Simulation summary

## thermal atomic layer deposition of Mo on Mo(110) from MoF<sub>5</sub> and Al(CH<sub>3</sub>)<sub>3</sub>, with MoF<sub>5</sub> dosed first, doses: 10 Pa for 2 s then 100 Pa for 10 s, with 5 s purges
a mean-field microkinetic model on r2SCAN+rVV10//rev-vdW-DF2 (worse than guessing on published processes) results
remark: this model missed its lab check; saturation is unsure, as dense layers rebuild the surface; no growth of Mo, with solid C favoured; that may be false, as this functional puts deposition too far uphill; the outcome rests on a by-product's vapour pressure, which is very unsure
net Mo growth per cycle at 200 °C: 0.00 atoms/nm²